DFT results

compound  symmetry  system  method  deformation potential E$_{def}$ of the valence band [eV]
rhombohedral Tl$_2$CaTe$_2$  R$\bar{3}$m  temperature: 600, bands: hse06, carriers: holes, doping: 19  strained cells' levels (r²SCAN, without spin-orbit coupling)  2.7
tetragonal NaCu$_2$VO$_4$  I$\bar{4}$2m  temperature: 600, bands: hse06, carriers: holes, doping: 19  strained cells' levels (r²SCAN, without spin-orbit coupling)  1.4
tetragonal ordered Mg$_{0.25}$Hg$_{0.5}$Cd$_{0.25}$Te  I$\bar{4}$2m  -  strained cells' levels (r²SCAN, without spin-orbit coupling)  1.7
cubic Na$_2$MgSi  F$\bar{4}$3m  -  strained cells' levels (r²SCAN, without spin-orbit coupling)  1.4
stannite Ag2ZnSiSe4  I-42m  temperature: 600, bands: hse06, carriers: holes, doping: 19  strained cells' levels (r²SCAN, without spin-orbit coupling)  2.3
orthorhombic ordered Cd$_{0.5}$Zn$_{0.5}$As$_{0.5}$P$_{0.5}$  P2$_1$2$_1$2$_1$  temperature: 600, bands: hse06, carriers: holes, doping: 19  strained cells' levels (r²SCAN, without spin-orbit coupling)  1.7
AgIn(SeO4)2  C2/m  -  strained cells' levels (r²SCAN, without spin-orbit coupling)  4.4
monoclinic Cu$_2$HgSiTe$_2$S$_2$  C2  -  strained cells' levels (r²SCAN, without spin-orbit coupling)  2.4
CuP2  P21/c  temperature: 600, bands: hse06, carriers: holes, doping: 19  strained cells' levels (r²SCAN, without spin-orbit coupling)  2.6
trigonal GaGe$_2$SbTe$_6$  P312  -  strained cells' levels (r²SCAN, without spin-orbit coupling)  1.9
orthorhombic SiAs2  Pbam  temperature: 300, bands: hse06, carriers: holes, doping: 19  strained cells' levels (r²SCAN, without spin-orbit coupling)  3.0
Ag3Au3Ta2Te8  R3m  temperature: 300, bands: hse06, carriers: holes, doping: 19  strained cells' levels (r²SCAN, without spin-orbit coupling)  1.3